Computed values

crystal & functional & remark & result & expt. \\
\hline
Mo(110) on a MgF$_2$(100) substrate, fit 2 & r²SCAN+rVV10 with HSE06 band edges & this method failed a lab check: a barrier's change between two metals on one substrate & n-SBH 2.71 eV; p-SBH 6.92 eV & - \\
Al(110) on a BAsO$_4$(100) substrate & r²SCAN+rVV10 with HSE06 band edges & this method failed a lab check: a barrier's change between two metals on one substrate & n-SBH 0.862 eV; p-SBH 5.88 eV & - \\
In(101) on a ZnAl$_2$O$_4$(100) substrate, fit 4 & r²SCAN+rVV10 with HSE06 band edges & this method failed a lab check: a barrier's change between two metals on one substrate & n-SBH 2.22 eV; p-SBH 3.82 eV & - \\
Ru–CdSe(10$\bar{1}$0) interface & r²SCAN with HSE06 band edges & this method failed a lab check: a barrier's change between two contacts on one III–V crystal; this method failed a lab check: a barrier's change between two nitrides or other such compounds on Si or Ge & n-SBH -0.274 eV; p-SBH 1.69 eV & - \\
α-FeSi$_2$–Si(111) interface & r²SCAN with HSE06 band edges & - & n-SBH 0.685 eV; p-SBH 0.434 eV & FeSi2 on Si: Schottky barrier for electrons 0.83 eV ((111) face, n-type Si, tetragonal alpha-FeSi2, probably inhomogeneous contact, Richardson plot) \\
monolayer InSe on Nb2CS2 & r²SCAN+rVV10 with HSE06 band edges & this method failed a lab check: a barrier's change between two contacts, against spectra & n-SBH 1.57 eV; p-SBH 0.842 eV & - \\
R-3m PdCoO2(0001) on F-43m AlSb(111)B, fit 2 & r²SCAN+rVV10 with HSE06 band edges & this method failed a lab check: a barrier's change between two metals on one substrate & n-SBH 0.894 eV; p-SBH 0.660 eV & - \\
ScSb(100) on a CaSe(100) substrate, fit 2 & r²SCAN+rVV10 with HSE06 band edges & this method failed a lab check: a barrier's change between two metals on one substrate & n-SBH 1.43 eV; p-SBH 1.41 eV & - \\
TiAl–ZnSe(001) interface & r²SCAN with HSE06 band edges & this method failed a lab check: a barrier's change between two contacts on one III–V crystal; this method failed a lab check: a barrier's change between two nitrides or other such compounds on Si or Ge & n-SBH 1.09 eV; p-SBH 1.20 eV & - \\
VS$_2$ contact to ML antimonene & r²SCAN+rVV10 with HSE06 band edges & this method failed a lab check: a barrier's change between two contacts, against spectra & n-SBH 1.43 eV; p-SBH 0.0424 eV & - \\
TaN(11$\bar{2}$0) (P$\bar{6}$m2) on a hexagonal GaN(11$\bar{2}$0) substrate & r²SCAN+rVV10 with HSE06 band edges & this method failed a lab check: a barrier's change between two metals on one substrate & n-SBH 1.27 eV; p-SBH 1.93 eV & TaN on GaN: Schottky barrier for electrons 0.68 eV \\
Au(111) on a NaErS$_2$(0001) substrate & r²SCAN+rVV10 with HSE06 band edges & this method failed a lab check: a barrier's change between two metals on one substrate; 4f levels left out & n-SBH 2.73 eV; p-SBH 0.411 eV & - \\
Au(111) on an AlPO$_4$(0001) substrate & r²SCAN+rVV10 with HSE06 band edges & this method failed a lab check: a barrier's change between two metals on one substrate & n-SBH 3.97 eV; p-SBH 3.87 eV & - \\
As(01$\bar{1}$2) contact to ML WS$_2$ & r²SCAN+rVV10 with HSE06 band edges & this method failed a lab check: a barrier's change between two contacts, against spectra & n-SBH 0.633 eV; p-SBH 1.43 eV & - \\
Bi$_4$Se$_3$(0001) on a SnO$_2$(101) substrate & r²SCAN+rVV10 with HSE06 band edges & this method failed a lab check: a barrier's change between two metals on one substrate & n-SBH -0.0400 eV; p-SBH 2.89 eV & - \\
body-centered cubic W(110) on an YPO$_4$(100) substrate, fit 2 & r²SCAN+rVV10 with HSE06 band edges & this method failed a lab check: a barrier's change between two metals on one substrate & n-SBH 3.21 eV; p-SBH 4.66 eV & - \\
P63/mmc Co(0001) on Fm-3m CaF2(111) & r²SCAN+rVV10 with HSE06 band edges & this method failed a lab check: a barrier's change between two metals on one substrate & n-SBH 3.64 eV; p-SBH 5.85 eV & - \\
Cu(100) on a ZrOS(100) substrate & r²SCAN+rVV10 with HSE06 band edges & this method failed a lab check: a barrier's change between two metals on one substrate & n-SBH 0.996 eV; p-SBH 2.49 eV & - \\
amorphous Si0.9B0.1O1.95 on GaN & r²SCAN with hybrid band edges & a learned potential made the glass; this method failed a lab check: barrier for electrons & conduction-band edge of Si$_{0.9}$B$_{0.1}$O$_{1.95}$ above that of GaN 4.05 eV & - \\
Mo–InGaAs$_2$(001) interface & r²SCAN with HSE06 band edges & this method failed a lab check: a barrier's change between two contacts on one III–V crystal; this method failed a lab check: a barrier's change between two nitrides or other such compounds on Si or Ge & n-SBH 0.0453 eV; p-SBH 0.474 eV & - \\
Cr(111) on a rhombohedral Al$_2$O$_3$(0001) substrate & r²SCAN+rVV10 with HSE06 band edges & this method failed a lab check: a barrier's change between two metals on one substrate & n-SBH 3.11 eV; p-SBH 5.08 eV & - \\
La–ZnS(110) interface & r²SCAN with HSE06 band edges & this method failed a lab check: a barrier's change between two contacts on one III–V crystal; this method failed a lab check: a barrier's change between two nitrides or other such compounds on Si or Ge & n-SBH 0.827 eV; p-SBH 2.53 eV & - \\
MnAl(001) on a CaS(100) substrate, fit 2 & r²SCAN+rVV10 with HSE06 band edges & this method failed a lab check: a barrier's change between two metals on one substrate & n-SBH 0.507 eV; p-SBH 2.89 eV & - \\
V(110) deposited on MgO(110) (rock salt structure) & r²SCAN+rVV10 with HSE06 band edges & - & n-SBH 2.28 eV & - \\
YRh$_2$(110) on a GaP(110) substrate & r²SCAN+rVV10 with HSE06 band edges & this method failed a lab check: a barrier's change between two metals on one substrate & n-SBH 1.30 eV; p-SBH 0.915 eV & - \\
TiRu(100) on a SnO$_2$(100) substrate, fit 2 & r²SCAN+rVV10 with HSE06 band edges & this method failed a lab check: a barrier's change between two metals on one substrate & n-SBH -0.483 eV; p-SBH 3.34 eV & - \\
Zn–Ga$_2$AsSb(001) interface & r²SCAN with HSE06 band edges & this method failed a lab check: a barrier's change between two contacts on one III–V crystal; this method failed a lab check: a barrier's change between two nitrides or other such compounds on Si or Ge & n-SBH 0.364 eV; p-SBH 0.0478 eV & - \\
a-Ba$_{0.6}$Si$_{0.4}$O$_{1.4}$/4H-SiC stack & r²SCAN with hybrid band edges & a learned potential made the glass; this method failed a lab check: barrier for electrons & conduction-band edge of Ba$_{0.6}$Si$_{0.4}$O$_{1.4}$ above that of 4H-SiC 1.07 eV & - \\
TaP(101) on a B$_4$C(010) substrate & r²SCAN+rVV10 with HSE06 band edges & this method failed a lab check: a barrier's change between two metals on one substrate & n-SBH 1.96 eV; p-SBH 1.82 eV & - \\
Au(100) on a cubic CdSe(100) substrate, fit 3 & r²SCAN+rVV10 with HSE06 band edges & this method failed a lab check: a barrier's change between two metals on one substrate & n-SBH 0.360 eV; p-SBH 1.03 eV & Au on CdSe: Schottky barrier for electrons 0.49 eV (300 K, n-type) \\
Rh(001) deposited on SrSnO$_3$(001) (orthorhombic perovskite structure) & r²SCAN+rVV10 with HSE06 band edges & - & n-SBH 0.720 eV & - \\
ScAs(100) on a ZnO(11$\bar{2}$0) substrate & r²SCAN+rVV10 with HSE06 band edges & this method failed a lab check: a barrier's change between two metals on one substrate & n-SBH -0.0774 eV; p-SBH 2.60 eV & - \\